DFT results

formula	symmetry	system	method	remark	result
diamond cubic Si	Fd-3m	Pt on Si's site, in its lowest form at each charge	DD-r2SCAN	the spin is unsure	lowest principal elastic dipole moment at charge 0 (positive sign: defect expands the lattice) -6.2 eV; middle principal value of the elastic dipole tensor P$_{ij}$ at q = 0 (positive = expands the crystal) -5.9 eV; largest principal value of the elastic dipole tensor in charge state 0 (positive for lattice expansion) 8.3 eV
cubic scandium oxide	Ia$\bar{3}$	vacant scandium site, minimum-energy configuration at every charge state	DD-r2SCAN	the supercell may bias an open shell's anisotropy; not checked against measurements	lowest principal elastic dipole moment at charge 0 (positive sign: defect expands the lattice) -3.9 eV; middle principal value of the elastic dipole tensor P$_{ij}$ at q = 0 (positive = expands the crystal) 7.2 eV; largest principal value of the elastic dipole tensor in charge state 0 (positive for lattice expansion) 9.6 eV
anatase (titanium dioxide)	-	substitutional cobalt impurity at the titanium site, minimum-energy configuration at every charge state	DFT (r2SCAN)	the supercell may bias an open shell's anisotropy; not checked against measurements	lowest principal value of the elastic dipole tensor for q = -1, E$_{F}$ = E$_{VBM}$ (positive = expansive) -0.8 eV; middle principal elastic dipole moment at charge -1, Fermi level at VBM (sign convention: positive expands the crystal) 0.9 eV; P$_{1}$ in the -1 charge state for E$_{F}$ = E$_{v}$ (elastic dipole principal values ordered P$_{1}$ ≥ P$_{2}$ ≥ P$_{3}$, positive for dilatation of the crystal) 3.4 eV
wurtzite aluminum nitride	P6$_{3}$mc	interstitial hydrogen atom next to a vacant nitrogen site, minimum-energy configuration at every charge state	hybrid DFT (HSE06)	not checked against measurements	lowest principal elastic dipole moment at charge 0 (positive sign: defect expands the lattice) 0.9 eV; middle principal value of the elastic dipole tensor P$_{ij}$ at q = 0 (positive = expands the crystal) 2.3 eV; largest principal value of the elastic dipole tensor in charge state 0 (positive for lattice expansion) 3.0 eV
hafnium silicate	I4$_{1}$/amd	interstitial hydrogen atom, minimum-energy configuration at every charge state	hybrid DFT (HSE06)	not checked against measurements	lowest principal value of the elastic dipole tensor for q = +1, E$_{F}$ = E$_{VBM}$ (positive = expansive) -0.5 eV; middle principal elastic dipole moment at charge +1, Fermi level at VBM (sign convention: positive expands the crystal) 2.6 eV; P$_{1}$ in the +1 charge state for E$_{F}$ = E$_{v}$ (elastic dipole principal values ordered P$_{1}$ ≥ P$_{2}$ ≥ P$_{3}$, positive for dilatation of the crystal) 5.9 eV
L12 scandium trialuminide	Pm$\bar{3}$m	substitutional manganese impurity at the aluminum site	DFT (PBEsol)	not checked against measurements	lowest eigenvalue of the elastic dipole tensor (positive for lattice expansion) -1.4 eV; intermediate eigenvalue of the elastic dipole tensor (positive for lattice expansion) -1.4 eV; largest eigenvalue of the defect force-dipole tensor (positive when the defect expands the lattice) -1.0 eV
m-zirconia	-	substitutional arsenic impurity at the oxygen site, minimum-energy configuration at every charge state	DD-r2SCAN	not checked against measurements	lowest principal value of the elastic dipole tensor for q = -1, E$_{F}$ = E$_{VBM}$ (positive = expansive) -2.3 eV; middle principal elastic dipole moment at charge -1, Fermi level at VBM (sign convention: positive expands the crystal) 13.1 eV; P$_{1}$ in the -1 charge state for E$_{F}$ = E$_{v}$ (elastic dipole principal values ordered P$_{1}$ ≥ P$_{2}$ ≥ P$_{3}$, positive for dilatation of the crystal) 29.1 eV
rutile tin dioxide	-	vacant oxygen site next to a substitutional fluorine impurity at the oxygen site, minimum-energy configuration at every charge state	DFT (r2SCAN)	the pair may not be bound; not checked against measurements	lowest principal value of the elastic dipole tensor for q = +3, E$_{F}$ = E$_{VBM}$ (positive = expansive) -12.7 eV; middle principal elastic dipole moment at charge +3, Fermi level at VBM (sign convention: positive expands the crystal) 9.3 eV; P$_{1}$ in the +3 charge state for E$_{F}$ = E$_{v}$ (elastic dipole principal values ordered P$_{1}$ ≥ P$_{2}$ ≥ P$_{3}$, positive for dilatation of the crystal) 15.0 eV
rutile germanium dioxide	P4$_{2}$/mnm	substitutional yttrium impurity at the germanium site, minimum-energy configuration at every charge state	hybrid DFT (HSE06)	not checked against measurements	lowest principal value of the elastic dipole tensor for q = -1, E$_{F}$ = E$_{VBM}$ (positive = expansive) 15.4 eV; middle principal elastic dipole moment at charge -1, Fermi level at VBM (sign convention: positive expands the crystal) 31.8 eV; P$_{1}$ in the -1 charge state for E$_{F}$ = E$_{v}$ (elastic dipole principal values ordered P$_{1}$ ≥ P$_{2}$ ≥ P$_{3}$, positive for dilatation of the crystal) 34.3 eV
monoclinic hafnium oxide	-	substitutional palladium impurity at the hafnium site, minimum-energy configuration at every charge state	DFT (r2SCAN)	the supercell may bias an open shell's anisotropy; not checked against measurements	lowest principal value of the elastic dipole tensor for q = -1, E$_{F}$ = E$_{VBM}$ (positive = expansive) -1.0 eV; middle principal elastic dipole moment at charge -1, Fermi level at VBM (sign convention: positive expands the crystal) 4.6 eV; P$_{1}$ in the -1 charge state for E$_{F}$ = E$_{v}$ (elastic dipole principal values ordered P$_{1}$ ≥ P$_{2}$ ≥ P$_{3}$, positive for dilatation of the crystal) 8.4 eV
beta-gallium oxide	-	substitutional calcium impurity at the gallium site, minimum-energy configuration at every charge state	HSEsol	the supercell may bias an open shell's anisotropy; not checked against measurements	lowest principal elastic dipole moment at charge 0 (positive sign: defect expands the lattice) 8.7 eV; middle principal value of the elastic dipole tensor P$_{ij}$ at q = 0 (positive = expands the crystal) 13.5 eV; largest principal value of the elastic dipole tensor in charge state 0 (positive for lattice expansion) 16.6 eV
Ag	Fm-3m	Ti on Ag's site next to a vacancy of Ag, in the lowest form on its migration path	RPBE	a rival form or path lies close; the same calculation in PBEsol missed its lab check	lowest eigenvalue of the elastic dipole tensor (positive for lattice expansion) -2.4 eV; intermediate eigenvalue of the elastic dipole tensor (positive for lattice expansion) -2.3 eV; largest eigenvalue of the defect force-dipole tensor (positive when the defect expands the lattice) -2.3 eV
bixbyite In2O3	Ia-3	W on In's site, in its lowest form at each charge	hybrid DFT (HSE06)	not checked against measurements	lowest principal value of the elastic dipole tensor for q = +3, E$_{F}$ = E$_{VBM}$ (positive = expansive) 0.7 eV; middle principal elastic dipole moment at charge +3, Fermi level at VBM (sign convention: positive expands the crystal) 1.4 eV; P$_{1}$ in the +3 charge state for E$_{F}$ = E$_{v}$ (elastic dipole principal values ordered P$_{1}$ ≥ P$_{2}$ ≥ P$_{3}$, positive for dilatation of the crystal) 1.6 eV
alpha-calcium fluoride	-	vacant fluorine site next to a vacant calcium site, minimum-energy configuration at every charge state	DD-r2SCAN	not checked against measurements	lowest principal value of the elastic dipole tensor for q = -1, E$_{F}$ = E$_{VBM}$ (positive = expansive) 4.4 eV; middle principal elastic dipole moment at charge -1, Fermi level at VBM (sign convention: positive expands the crystal) 6.5 eV; P$_{1}$ in the -1 charge state for E$_{F}$ = E$_{v}$ (elastic dipole principal values ordered P$_{1}$ ≥ P$_{2}$ ≥ P$_{3}$, positive for dilatation of the crystal) 6.5 eV
IGZO	P2/m	interstitial hydrogen atom next to an interstitial fluorine atom, ordered-cation model, ground-state structure for each q	DFT (r2SCAN)	not checked against measurements	lowest principal elastic dipole moment at charge 0 (positive sign: defect expands the lattice) 8.7 eV; middle principal value of the elastic dipole tensor P$_{ij}$ at q = 0 (positive = expands the crystal) 16.9 eV; largest principal value of the elastic dipole tensor in charge state 0 (positive for lattice expansion) 18.5 eV
4H-silicon carbide	P6$_{3}$mc	substitutional boron impurity at the silicon site next to a substitutional boron impurity at the silicon site, minimum-energy configuration at every charge state	DFT (r2SCAN)	not checked against measurements	lowest principal elastic dipole moment at charge 0 (positive sign: defect expands the lattice) -18.3 eV; middle principal value of the elastic dipole tensor P$_{ij}$ at q = 0 (positive = expands the crystal) -15.6 eV; largest principal value of the elastic dipole tensor in charge state 0 (positive for lattice expansion) -7.4 eV